Computed values

| compound | system | method | remark | result |
|---|---|---|---|---|
| reaction Ru(chd)* → Ru(cyclo[CH2CHCHCHCHCH])* + H* on Ru(0001) | chd: 1,3-cyclohexadiene | rev-vdW-DF2 | this method missed its lab check; the barrier may be too low, as DFT didn't follow the whole path | transition-state energy relative to the adsorbed reactant 0.55 eV |
| splitting of an adsorbed CH species into atomic C and atomic H, both adsorbed on Pt(111) | - | rev-vdW-DF2 | this method missed its lab check | transition-state energy relative to the adsorbed reactant 1.20 eV |
| dissociation of adsorbed MoOF4 into adsorbed MoF4 and O on Mo(111) | - | r2SCAN+rVV10//rev-vdW-DF2 | the same calculation in rev-vdW-DF2 missed its lab check; it probably has a faster way to split; a reactant or product has no intact minimum; further bonds break past the saddle | transition-state energy relative to the adsorbed reactant 0.87 eV; apparent activation barrier, referenced to the gas-phase reactant -4.54 eV |
| the reaction SiCl2F2* → SiCl2F* + F* on Si-terminated CoSi2(111) | - | r2SCAN+rVV10//rev-vdW-DF2 | the same calculation in rev-vdW-DF2 missed its lab check | transition-state energy relative to the adsorbed reactant 1.18 eV; apparent activation barrier, referenced to the gas-phase reactant 0.84 eV |